{"compound": "Sr₂AuO₂I", "space_group": "R3̄m", "method": "r2SCAN+rVV10", "theoretical Eg^dir [eV]": 2.75}
{"compound": "zinc-blende GaAs", "experiment": "band gap 1.42 eV (sphalerite, 298 K)", "method": "HSE06", "theoretical Eg^dir [eV]": 1.36}